Calculated properties

ZnCdGa4O8 (F-43m) by PBEsol → isotropic aggregate V$_S$ 3.195 km s⁻¹, elastic-constant Debye temperature T$_D$ 480.4 K
In4GaP5 (I-4) by PBEsol → isotropic aggregate V$_S$ 2.752 km s⁻¹, elastic-constant Debye temperature T$_D$ 315.5 K
ordered MoSi$_{0.5}$Ge$_{0.5}$ (Cmmm) by PBEsol → isotropic aggregate V$_S$ 2.658 km s⁻¹, elastic-constant Debye temperature T$_D$ 364.2 K
KCdSbBrCl$_5$ (P1) by PBEsol → isotropic aggregate V$_S$ 1.296 km s⁻¹, elastic-constant Debye temperature T$_D$ 137.5 K